Crystal & System & Functional & Remark & Polar angle of the tail axis measured from the substrate normal [°] \\
\hline
bare W(110) & ordered monolayer of the phosphonic acid C4H11O3P (R-PO(OH)2 → RPO3* + H2, R = butyl), 3.54 molecules per nm², 1 per cell & rev-vdW-DF2 & this kind of calculation missed its lab check; such tilts were far too large & 69 \\
unmodified copper (100) & ordered monolayer of the carboxylic acid C11H5F17O2 (R-COOH → RCOO* + ½ H2, R = 1H,1H,2H,2H-perfluorodecyl), grafting density 3.16 molecules/nm², 1 per simulation cell & rev-vdW-DF2 & this kind of calculation missed its lab check; such tilts were far too large & 31 \\
unmodified ruthenium (0001) & ordered monolayer of the thiol C11H22S (R-SH → RS* + ½ H2, R = undec-10-enyl), grafting density 3.97 molecules/nm², 1 per simulation cell & rev-vdW-DF2 & this kind of calculation missed its lab check; such tilts were far too large & 49 \\
bare α-Al2O3(0001) slab & ordered monolayer of the phosphonic acid C12H27O3P (R-PO(OH)2 → RPO3H* + H*, R = dodecyl, H* on a surface anion), grafting density 5.11 molecules/nm², 1 per simulation cell & rev-vdW-DF2 & this kind of calculation missed its lab check; such tilts were far too large; protons moved, so the layer isn't quite the equation's product; includes a rearrangement of the surface & 32 \\
pristine (001) facet of monoclinic-phase HfO2 & ordered monolayer of the thiol C10H5F17S (R-SH → RS* + H*, R = 1H,1H,2H,2H-perfluorodecyl, H* on a surface anion), grafting density 1.9 molecules/nm², 1 per simulation cell & rev-vdW-DF2 & this kind of calculation missed its lab check; such tilts were far too large & 63 \\
unmodified cobalt (0001) & ordered monolayer of the sulfonic acid C4H10O3S (R-SO3H → RSO3* + ½ H2, R = butyl), grafting density 3.17 molecules/nm², 1 per simulation cell & rev-vdW-DF2 & this kind of calculation missed its lab check; such tilts were far too large & 81 \\